Calculated properties

We ran r2SCAN meta-GGA on LuZrN$_{2}$ (space group R$\bar{3}$m) and found that its computed band-gap energy is 0.00 eV.
We ran r2SCAN+D3(BJ) on PtH2Br2 (space group Cmmm) and found that its computed band-gap energy is 0.00 eV.
We ran rVV10 on Y3Pd2Zn (space group P4/mmm) and found that its computed band-gap energy is 0.00 eV.
We ran HSE06 hybrid DFT on rock-salt ZnO (space group Fm-3m) (+1.5% biaxial strain in the (110) plane, other dimensions held) and found that its computed band-gap energy is 2.31 eV. When unstrained ZnO (adamantine, P63mc) is measured, the band gap is 3.3 eV (300 K).
We ran HSE06 hybrid DFT on ordered AlP$_{0.2}$As$_{0.2}$Sb$_{0.6}$ (space group Imm2) (at 3 GPa) and found that its computed band-gap energy is 1.48 eV.
When SrBeSi2As4 (space group I-4) is calculated with HSE06 hybrid DFT, the computed band-gap energy is 0.61 eV.
We ran HSE06+D3(BJ) on 2H beta-gallium selenide and found that its computed band-gap energy is 1.87 eV. Measurements on it find a band gap of 2.09 eV (hexagonal).
We ran HSE06 hybrid DFT on zinc-blende Si$_{0.5}$Ge$_{0.5}$ (+2.4% biaxial strain in the (110) plane, other dimensions held) and found that its computed band-gap energy is 1.08 eV. Experiment gives Si0.5Ge0.5 (alloy, amorphous) an optical gap of 1.43 eV (film, hydrogenated a-Si,Ge:H, about 50 at.% Ge, magnetron sputtered, Tauc plot).
When VRhGe (space group F-43m) is calculated with PBE0-1/3, the computed band-gap energy is 2.67 eV.
We ran HSE06 hybrid DFT on chalcopyrite CdSiAs2 (space group I-42d) (+1.5% shear strain between [110] and [001]) and found that its computed band-gap energy is 1.41 eV. In the lab, unstrained CdSiAs2 (chalcopyrite, I-42d) shows a band gap of 1.6 eV (298 K).
We ran r2SCAN meta-GGA on CuPb$_{2}$As$_{3}$ (space group Cc) (-1.5% biaxial strain in the (010) plane) and found that its computed band-gap energy is 0.00 eV.
When Sc$_{3}$Al$_{3}$P$_{2}$O$_{6}$ (space group C2/m) is calculated with GW (G0W0 from HSE06), the computed band-gap energy is 3.02 eV.
We ran SCAN+rVV10 on InGa$_{2}$B$_{2}$As$_{5}$ (space group R3m) (on the lattice of InGa2B2P5) and found that its computed band-gap energy is 0.00 eV.
We ran DD-RSH-CAM on pyrochlore-type scandium disilicate (-1% biaxial strain in the (111) plane) and found that its computed band-gap energy is 7.60 eV.
We ran LC-ωPBE on CdGePSb (space group I212121) (on the lattice of CdGePAs) and found that its computed band-gap energy is 5.06 eV.
We ran HSE06+D3 on silicon tetrabromide (SiBr$_{4}$) (space group I$\bar{4}$2m) and found that its computed band-gap energy is 5.52 eV.
We ran HSE06 hybrid DFT on CuIn$_{3}$P$_{2}$S$_{2}$ (space group P$\bar{4}$m2) and found that its computed band-gap energy is 1.08 eV.
We ran DD-RSH-CAM on ordered Ga$_{0.5}$Al$_{0.5}$N (space group Pmc2$_{1}$) (-3% biaxial strain in the (001) plane, other dimensions held) and found that its computed band-gap energy is 5.44 eV.
When BaNiZn (space group P$\bar{6}$m2) is calculated with r2SCAN+rVV10, the computed band-gap energy is 0.00 eV.
When ordered GeS$_{0.2}$Se$_{0.6}$Te$_{0.2}$ (space group I4mm) is calculated with HSE06 hybrid DFT, the computed band-gap energy is 0.49 eV.
We ran r2SCAN50 on α-magnesium sulfate (at 7.5 GPa) and found that its computed band-gap energy is 12.13 eV.
We ran TPSSh on half-Heusler ScRhTe (+0.75% biaxial strain in the (001) plane) and found that its computed band-gap energy is 0.92 eV.
When RbPbSbBr$_{6}$ (space group P312) is calculated with HSE06 hybrid DFT, the computed band-gap energy is 3.38 eV.
We ran DFT-LDA on ordered In$_{0.25}$Al$_{0.75}$Sb (space group P$\bar{4}$3m) (at 2 GPa) and found that its computed band-gap energy is 0.93 eV.